{"compound": "MgSbAsO6", "space_group": "P312", "method": "DFT-HSE06", "calculated smallest direct gap [eV]": 4.89, "density [g/cm³]": 5.41, "E_compound − E_competing phases [meV per atom]": 55}
{"compound": "ReAuO4", "space_group": "Cmcm", "method": "DFT-HSE06", "calculated smallest direct gap [eV]": 3.41}
{"compound": "CdPO3", "space_group": "P-31m", "method": "DFT-HSE06", "calculated smallest direct gap [eV]": 3.25}
{"compound": "Mg4ScO4N", "space_group": "I4/m", "method": "DFT-HSE06", "calculated smallest direct gap [eV]": 4.63}
{"compound": "Na3SbS3", "space_group": "R3m", "method": "DFT-HSE06", "calculated smallest direct gap [eV]": 1.63}
{"compound": "Pb2ScSbO6", "space_group": "R3", "method": "DFT-HSE06", "calculated smallest direct gap [eV]": 4.19, "density [g/cm³]": 8.35, "E_compound − E_competing phases [meV per atom]": 36}
{"compound": "Sn4OSe3", "space_group": "Pmn21", "method": "DFT-HSE06", "calculated smallest direct gap [eV]": 1.11}
{"compound": "HfMgLi2S4", "space_group": "I-4", "method": "DFT-HSE06", "calculated smallest direct gap [eV]": 4.80}
{"compound": "ZnThAsN", "space_group": "R-3m", "method": "DFT-HSE06", "calculated smallest direct gap [eV]": 1.45}
{"compound": "NaCdP", "space_group": "Pnma", "method": "HSE06+D3", "calculated smallest direct gap [eV]": 1.13, "density [g/cm³]": 4.70, "E_compound − E_competing phases [meV per atom]": -96}
{"compound": "Zn3MgLiP3", "space_group": "Cm", "method": "DFT-r2SCAN", "calculated smallest direct gap [eV]": 1.80}
{"compound": "ZnGeN2", "space_group": "C222", "experiment": "ZnGeN2 (Pna21): band gap 3.3 eV (approximate value)", "method": "DFT-HSE06", "calculated smallest direct gap [eV]": 2.87, "density [g/cm³]": 6.09, "E_compound − E_competing phases [meV per atom]": 25}
{"compound": "orthorhombic SiS2", "space_group": "Ibam", "method": "DFT-HSE06", "calculated smallest direct gap [eV]": 4.23}
{"compound": "Cu4BaS3", "space_group": "Cmcm", "method": "DFT-HSE06", "calculated smallest direct gap [eV]": 1.19}
{"compound": "Y2RbF7", "space_group": "Cmmm", "method": "DFT-r2SCAN", "calculated smallest direct gap [eV]": 7.47}
{"compound": "RbCdBr3 (rubidium cadmium bromide)", "space_group": "I4/mcm", "method": "DFT-HSE06", "calculated smallest direct gap [eV]": 2.60}